With HSE, we obtain for orthorhombic calcium thioaluminate in #70 a formation energy of -1.57 eV per atom. Calculations on orthorhombic Hf4B3C2 in #63 with r2SCAN+rVV10 yield a volume of 11.7 Å³ per atom. Calculations on rhombohedral Ba24Sr7PrO32 in #160 with r²SCAN (remark: 4f moments left out) yield a magnetic moment of 0.00 μB per atom. Calculations on AlZr3N2 in P63/mmc with GGA-PBEsol yield a formation energy of -1.44 eV per atom. Calculations on orthorhombic Sc11Ga20ReO48 in #22 with HSE yield a calculated band gap of 2.38 eV. With r²SCAN, we obtain for rhombohedral cadmium phosphorus triselenide in #148 an electronic permittivity by r2SCAN of 7.71. With r²SCAN, we obtain for orthorhombic HgZn3Te4 in #31 (gap: HSE06, wavelength: 589, thickness: 500) a calculated Kane energy of the transition across the least direct gap of 7.96 eV. Calculations on the (21-31) facet of hexagonal Sc3PdAl3Ge2 in #189 with r2SCAN+rVV10 yield a surface energy of 1.57 J/m². Calculations on the (103) facet of tetragonal CaPd2P2 in #139 with r2SCAN+rVV10 yield a surface energy of 1.14 J/m². Calculations on tetragonal AgCu2AsTe4 in #121 with r²SCAN yield a volume of 28.0 Å³ per atom. Calculations on 6H-Ba4Ta2O9 in #176 with SCAN yield a magnetic moment of 0.00 μB per atom. With r²SCAN, we obtain for the (001) facet of monoclinic Cu2Al2TeS3 in #5 a surface energy of 0.45 J/m². With derived from HSE06, and from the study of self-trapping (r2SCAN, with the carrier's self-interaction removed), with any spin-orbit correction, we obtain for alpha-strontium metatantalate a calculated band gap, with any spin-orbit shift, less the depth of the self-trapped hole's level of 2.68 eV. Calculations on rhombohedral Ca2As in #166 with optB86b-vdW yield a magnetic moment of 0.00 μB per atom. Calculations on CoTi15S32 in R3m with r²SCAN yield a density of 3.21 g/cm³, an energy above competing phases of 38 meV/atom, a cohesive energy of 4.93 eV/atom and a states at Fermi level of 0.17 per eV per atom. With r²SCAN, we obtain for monoclinic aluminum selenide in #9 a density of 3.82 g/cm³, an energy above competing phases of -44 meV/atom and a cohesive energy of 3.97 eV/atom. Experiment gives Al2Se3 (Cc) a density of 3.91 g/cm³ (monoclinic). Experiment gives Al2Se3 (phase not stated) a cohesive energy of 3.93 eV per atom (heats of formation). Calculations on a neutral O vacancy in CuRh2O4 in I41/amd with r²SCAN yield a change of the net moment by a vacancy of -0.05 μB. Calculations on monoclinic Ag3CuIr4(SO4)8 in #12 (gap: HSE06, wavelength: 589, thickness: 500) with an independent-particle absorption spectrum with spin-orbit coupling (r2SCAN, with HSE06's shift) yield a calculated height of the onset of absorption above the band gap with spin-orbit coupling of 0.04 eV, a refractive index at 589 nm with spin-orbit coupling of 1.94 and a birefringence at 589 nm with spin-orbit coupling of 0.154. Calculations on orthorhombic Mg2GaSbN4 in #31 with HSE yield a volume of 12.8 Å³ per atom. With HSE06+D3, we obtain for tetragonal CuMg2GaTe4 in #121 a calculated band gap of 2.02 eV. With HSE, we obtain for monoclinic Bi3InTa4O16 in #3 a magnetic moment of 0.00 μB per atom. With r²SCAN, we obtain for the (100) facet of tetragonal Ru4Al3B2 in #123 (remark: on (100), O next to Al and Ru, H to Ru) an energy of H2O's fragments side by side in r2SCAN of -1.51 eV. Calculations on the (001) surface of γ-TiCu in P4/nmm with the study of adsorption in BEEF-vdW (on RPBE's structures) yield a spread of the adsorption energy of H over BEEF-vdW's ensemble of 0.08 eV, a spread of the adsorption energy of S over BEEF-vdW's ensemble of 0.20 eV and a spread of the adsorption energy of H less that of S over BEEF-vdW's ensemble of 0.17 eV. Calculations on orthorhombic Sr3Pd2As3 in #63 with r²SCAN yield a magnetic moment of 0.00 μB per atom.